Ca1 Mg2 Y1 (P4/mmm, #123) | r2SCAN | N(E_F) 0.69 per eV per atom
Cr1 Cu1 K2 S4 (Fddd, #70) | r2SCAN+rVV10 | N(E_F) 0.45 per eV per atom
La2NiRu (Amm2) | r2SCAN | N(E_F) 0.41 per eV per atom
Co3 Mn1 Sb12 (R3̄, #148) | r2SCAN | N(E_F) 0.18 per eV per atom
Co1 Pt12 Zn3 (P4/mmm, #123) | r2SCAN | N(E_F) 0.76 per eV per atom
LaCu11Ga (C2/m) | r2SCAN | N(E_F) 0.33 per eV per atom
Mg1 Mn1 Pd2 (P4/mmm, #123) | r2SCAN | N(E_F) 0.28 per eV per atom
Ba2ZnSn2 (C2/m) | r2SCAN | N(E_F) 0.053 per eV per atom